Simulation summary

- Rb₂LiPbF₆ in R3̄m: DFT-r2SCAN m_n* parallel to the (001) plane 1.6 m_0
- K3NaPu2O9 in P-3m1: DFT-r2SCAN m_n* parallel to the (001) plane 2.8 m_0
- CdOsBr₆ in C2/m: r2SCAN+rVV10 electron effective mass along [101] 3.0 m_0, electron effective mass along [101̄] 7.2 m_0, conduction-band effective mass along b 15 m_0
- K₃NiF₆ in I4/m: r2SCAN+U m_n* parallel to the (001) plane 11 m_0
- C₄H₁₂AlLi in P2₁/c: r2SCAN+rVV10 electron effective mass along a direction 14° from [101] 0.56 m_0, conduction-band effective mass along b 0.57 m_0, electron effective mass along a direction 18° from [101̄] 0.59 m_0
- LiAgRhF₅ in C2/c: DFT-r2SCAN conduction-band effective mass along c 1.1 m_0, conduction-band effective mass along b 39 m_0
- C14H12CuN6NiO2 in C2/c: r2SCAN+rVV10 effective mass of conduction electrons along a direction inclined 13° to the reciprocal lattice vector a* 11 m_0
- FeSn2F6 in P-1: r2SCAN+U+rVV10 conduction-band effective mass 20° off the ac-plane normal 0.82 m_0, effective mass of conduction electrons along a direction inclined 13° to the reciprocal lattice vector a* 0.95 m_0, electron m* at 15° relative to the c axis 1.9 m_0
- Al₂Te₃ in Cc: r2SCAN+rVV10 electron effective mass along a direction 2° from [101] 0.19 m_0, conduction-band effective mass along b 0.92 m_0, electron effective mass along a direction 2° from [101̄] 1.1 m_0
- CsRbAu2 in Amm2: DFT-r2SCAN conduction-band effective mass along c 0.21 m_0, effective electron mass in the a direction 0.27 m_0, conduction-band effective mass along b 0.40 m_0
- BaPaBr6 in C2/m: r2SCAN+rVV10 electron effective mass along a direction 3° from [101] 4.3 m_0, electron effective mass along [101̄] 13 m_0, conduction-band effective mass along b 31 m_0
- Ba₂HfMoO₆ in I4/mmm: r2SCAN+U m_n* parallel to the (001) plane 0.44 m_0
- AgSO₃F in C2/m: r2SCAN+rVV10 electron effective mass along a direction 19° from [101̄] 0.53 m_0, electron effective mass along a direction 19° from [101] 0.56 m_0, conduction-band effective mass along b 0.60 m_0
- BaAg(SO₄)₂ in P1̄: DFT-r2SCAN electron effective mass at 8° from the a axis 7.9 m_0, electron m* at 18° relative to the c axis 15 m_0
- Na2UHfN4 in P2/m: DFT-r2SCAN conduction-band effective mass along b 1.4 m_0, electron effective mass at 12° from the a axis 2.9 m_0, m_e* at 12° from the ab-plane normal 9.4 m_0
- C₈H₇N₃O₃S in P1̄: r2SCAN+rVV10 effective electron mass in the a direction 2.1 m_0